DFT results

With r2SCAN+rVV10, we obtain for the reaction O-H* + Zr(MeCp)2Me(OMe) → O-Zr(MeCp)2Me* + MeOH (first ligand exchange) on hydroxylated monoclinic ZrO2(-111), with 4.5 bridging OH per nm² (1.33 nm² cell) an E_HOMO − E_vac of the slab before the reaction step of -6.53 eV, a vacuum-aligned lowest empty level of the slab before the surface reaction of -2.10 eV, a change in the slab's outward dipole per supercell on going from the initial surface to the saddle point of 0.32 e Å and a Hirshfeld partial charge of the reacting H at the TS of 0.07 e.